DFT results

Ca2Ge3O8 in C2/m, at a temperature of 300 K
functional: r2SCAN
cubic anharmonic force as a percentage of the harmonic force at classical thermal displacements: 13
4ph percentage of the scattering rate of heat-carrying modes: 6
100 × κC/(κP + κC): 6

SrNi2TeO6 in R3, at a temperature of 300 K
functional: r²SCAN+U
cubic anharmonic force as a percentage of the harmonic force at classical thermal displacements: 14
4ph percentage of the scattering rate of heat-carrying modes: 5
100 × κC/(κP + κC): 5

CrV2S6 in P2/c, at 300 K
functional: r²SCAN+rVV10
cubic anharmonic force as a percentage of the harmonic force at classical thermal displacements: 17
4ph percentage of the scattering rate of heat-carrying modes: 6
100 × κC/(κP + κC): 4

Cr2S3 in P-31c, at 600 K
functional: r2SCAN
cubic anharmonic force as a percentage of the harmonic force at classical thermal displacements: 23
4ph percentage of the scattering rate of heat-carrying modes: 7

CsCrV2O7 in P2/c, at a temperature of 600 K
functional: r²SCAN+U
cubic anharmonic force as a percentage of the harmonic force at classical thermal displacements: 20
4ph percentage of the scattering rate of heat-carrying modes: 14
100 × κC/(κP + κC): 23

HgGa4As4Se in R3m, at a temperature of 600 K
functional: r²SCAN+rVV10
cubic anharmonic force as a percentage of the harmonic force at classical thermal displacements: 25
4ph percentage of the scattering rate of heat-carrying modes: 30
100 × κC/(κP + κC): 12

CdAlBiTe in R3m, at a temperature of 300 K
functional: r²SCAN+rVV10
cubic anharmonic force as a percentage of the harmonic force at classical thermal displacements: 20
4ph percentage of the scattering rate of heat-carrying modes: 28
100 × κC/(κP + κC): 1

ordered W0.5Mo0.5TeSe in P-6m2, at a temperature of 600 K
functional: r²SCAN+rVV10
cubic anharmonic force as a percentage of the harmonic force at classical thermal displacements: 19
4ph percentage of the scattering rate of heat-carrying modes: 6
100 × κC/(κP + κC): 0.00

Cs2Au2SnS4 in Fddd, at a temperature of 300 K
functional: r²SCAN+rVV10
cubic anharmonic force as a percentage of the harmonic force at classical thermal displacements: 22
4ph percentage of the scattering rate of heat-carrying modes: 14
100 × κC/(κP + κC): 13

scandium(III) telluride (Sc2Te3) in Fddd, at a temperature of 300 K
functional: r²SCAN+rVV10
cubic anharmonic force as a percentage of the harmonic force at classical thermal displacements: 19
4ph percentage of the scattering rate of heat-carrying modes: 5
100 × κC/(κP + κC): 6

NbPd2 in Immm, at a temperature of 600 K
functional: r2SCAN
cubic anharmonic force as a percentage of the harmonic force at classical thermal displacements: 22
4ph percentage of the scattering rate of heat-carrying modes: 19
100 × κC/(κP + κC): 3

indium monotelluride (InTe) in R3m, at a temperature of 600 K
functional: r²SCAN+rVV10
cubic anharmonic force as a percentage of the harmonic force at classical thermal displacements: 28
4ph percentage of the scattering rate of heat-carrying modes: 25
100 × κC/(κP + κC): 2

NaBeAs in P63/mmc, at a temperature of 600 K
functional: r2SCAN
cubic anharmonic force as a percentage of the harmonic force at classical thermal displacements: 24
4ph percentage of the scattering rate of heat-carrying modes: 41
100 × κC/(κP + κC): 3

NdZnSbO in P4/nmm, at 600 K
functional: r2SCAN
cubic anharmonic force as a percentage of the harmonic force at classical thermal displacements: 28
4ph percentage of the scattering rate of heat-carrying modes: 19
100 × κC/(κP + κC): 11

CaBe2P2 in P-3m1, at 300 K
functional: r2SCAN
cubic anharmonic force as a percentage of the harmonic force at classical thermal displacements: 19
4ph percentage of the scattering rate of heat-carrying modes: 6
100 × κC/(κP + κC): 1

ordered K0.25Li0.75BO2 in R-3, at a temperature of 300 K
functional: r2SCAN
cubic anharmonic force as a percentage of the harmonic force at classical thermal displacements: 13
4ph percentage of the scattering rate of heat-carrying modes: 14
100 × κC/(κP + κC): 22

SmBi2O4Br in P4/mmm, at 600 K
functional: r2SCAN
cubic anharmonic force as a percentage of the harmonic force at classical thermal displacements: 22
4ph percentage of the scattering rate of heat-carrying modes: 19
100 × κC/(κP + κC): 10

YBiO3 in R3c, at a temperature of 300 K
functional: r2SCAN
cubic anharmonic force as a percentage of the harmonic force at classical thermal displacements: 16
4ph percentage of the scattering rate of heat-carrying modes: 13
100 × κC/(κP + κC): 11

ScAlTeO6 in P-31c, at 300 K
functional: r2SCAN
cubic anharmonic force as a percentage of the harmonic force at classical thermal displacements: 12
4ph percentage of the scattering rate of heat-carrying modes: 2
100 × κC/(κP + κC): 2

CrAsTe in Pca21, at a temperature of 300 K
functional: r2SCAN
cubic anharmonic force as a percentage of the harmonic force at classical thermal displacements: 15
4ph percentage of the scattering rate of heat-carrying modes: 4
100 × κC/(κP + κC): 0.00

NaLiS in P4/nmm, at a temperature of 300 K
functional: r2SCAN
cubic anharmonic force as a percentage of the harmonic force at classical thermal displacements: 21
4ph percentage of the scattering rate of heat-carrying modes: 20
100 × κC/(κP + κC): 5

BABF (BaAl(BO3)F2) in P-62c, at a temperature of 600 K
functional: r2SCAN
cubic anharmonic force as a percentage of the harmonic force at classical thermal displacements: 20
4ph percentage of the scattering rate of heat-carrying modes: 20
100 × κC/(κP + κC): 22

LaMg2TaN4 in Pmn21, at 600 K
functional: r2SCAN
cubic anharmonic force as a percentage of the harmonic force at classical thermal displacements: 22
4ph percentage of the scattering rate of heat-carrying modes: 6
100 × κC/(κP + κC): 7

double perovskite NaLa2IrO6, at a temperature of 300 K
functional: r2SCAN
cubic anharmonic force as a percentage of the harmonic force at classical thermal displacements: 17
4ph percentage of the scattering rate of heat-carrying modes: 5
100 × κC/(κP + κC): 9